t-phase Hf₀.₅Zr₀.₅O₂ (space group P42/nmc) with 6.25 cation% Mg and 12.5 cation% Ta (fully relaxed Hf₁₃Zr₁₃Ta₄Mg₂O₆₄ supercell, one special quasi-random structure) was studied in r2SCAN+rVV10 (remark: the tetragonal cell is distorted, and is tetragonal only on average), where its ECN(Ta) equals 6.2, its average bond length lav of Ta equals 2.021 Å, its ECN(Hf) equals 6.3, its average bond length lav of Hf equals 2.118 Å, its ECN(Zr) equals 6.7 and its average bond length lav of Zr equals 2.148 Å.